Calculated properties

tetragonal Sc-In-Sn compound Sc5In7Sn8 (I4/m) / r2SCAN / theoretical density 7.01 g/cm³ / E_coh 3.47 eV/atom / DOS at the Fermi level 0.375 per eV per atom
trigonal Hg3AlAsSF4 (P3m1) / r2SCAN+rVV10 / volume 18.7 Å³/atom
trigonal copper zinc titanium nitride (CuZnTi4N3) (P3m1), (0001) surface plane, sites: 1 / RPA, on RPBE's structures / RPA adsorption energy of O -0.53 eV / adsorption energy of CO in the random phase approximation -0.67 eV / ΔE_O* − ΔE_CO* at the RPA level 0.14 eV
monoclinic C16H17O2N (P21) / r2SCAN+D4 / ΔEf -0.13 eV/atom
Mo4GaC3 (P63/mmc), (0001) surface / r2SCAN / surface energy 1.85 J m⁻²
Ti13Pt19N6 (Pm-3m) / r2SCAN / magnetization M 0.00 μ_B/atom
monoclinic tantalum tungsten nitride (Ta35WN18) (Cm) / PBEsol / theoretical density 15.93 g/cm³ / energy relative to the most stable decomposition products 15 meV atom⁻¹ / DOS at the Fermi level 0.32 per eV per atom
triclinic Li3Zn2Be2Al3S10(001) (P1) / r2SCAN / surface energy 0.49 J m⁻²
monoclinic Ca6Dy4As6S3(11-1) (C2/m) / r2SCAN / surface energy 0.71 J m⁻²
hexagonal niobium carbide (P-6m2) / r2SCAN / maximum local magnetic moment 0.28 μ_B / saturation magnetisation μ_0M_s 0.29 T / absolute value of the spin polarization at EF 14 %
orthorhombic dysprosium cobalt silicide (DyCoSi) (Pnma), (201) surface plane / r2SCAN / work function 3.66 eV
NaSr2YMg8N8 (C2/m) / r2SCAN / modulus of elasticity in shear 77 GPa / E 186 GPa
monoclinic CuZnSc2AlO6 (P2/m) / r2SCAN / ⟨γ⟩_Wulff 0.74 J m⁻² / proportion of the equilibrium particle surface occupied by the dominant facet type 52 % / flatness of the minimum-surface-energy crystal shape 2.05 / particle elongation (Gibbs–Wulff construction) 1 / sphericity of the Wulff shape 0.78 / formation energy of a 5-nanometer particle -2.775 eV/atom
RhSiSe (P21/c) / r2SCAN / bulk elastic modulus 139 GPa
orthorhombic strontium iridium oxide (Sr3IrO6) (Fddd) / r2SCAN+rVV10 / ΔEf -2.31 eV/atom
trigonal indium zirconium nitride (In7Zr10N15) (P-3m1) / PBEsol / ΔEf -1.18 eV/atom